Calculated properties

crystal; case; method; remark; calculated mean energy of the second-lowest minority-spin As p level in the gap (above the valence band edge) [eV]; calculated bottom of the second-lowest minority-spin As p level in the gap (above the valence band edge) [eV]; calculated top of the second-lowest minority-spin As p level in the gap (above the valence band edge) [eV]; filling of the second-lowest minority-spin As p level in the gap [%]; share on As of the second-lowest minority-spin As p level in the gap [%]
HfS2, P-3m1 phase, with 2.08% of S replaced by As (6.2 × 10^20 cm^-3); bulk layered material, ordered neutral dopants, lattice constants fixed at pristine r2SCAN+rVV10 values, SOC neglected; HSE06 on r2SCAN+rVV10 geometries; "not checked against measurements; the valence band edge is ill-defined"; 1.09; 1.07; 1.10; 0.0; 34